Compound & Case & Theory & Remark & ΔE of ligand uptake [eV] \\
\hline
fluorinated monoclinic ZrO2(-111), with 18.0 F per nm² & reaction Zr(NMe2)2* + F* + HNMe2(g) → Zr(NMe2)3* + HF(g) at a top Zr atom (originally bonded to 6 F; already out on the surface, 6.4 Å from its lattice site), in a rebuilt form of the surface, 1.33 nm² cell & RPBE//r2SCAN+rVV10 & not checked against measurements; includes a rearrangement of the surface; the last uptake includes an O atom's return to its site; the surface has many rebuilt forms, and lower ones may exist; the surface is metastable, as it has a lower form & 0.99 \\